Calculated properties

Task: estimate the r2SCAN meta-GGA result for a single Co impurity in organosilicate low-k glass (SiCOH) with one methyl group for each three Si (charge state 0, averaged over cells) (remark: the glass is a bond-switching model; an electronic state is unsure).
Answer: Bader charge of Co (at the transition state of migration) 0.39 e, net spin moment (at the transition state of migration) 2.3 μB, distance from Co to its nearest atom (at the transition state of migration) 1.82 Å and strain energy of the glass (at the transition state of migration) 2.42 eV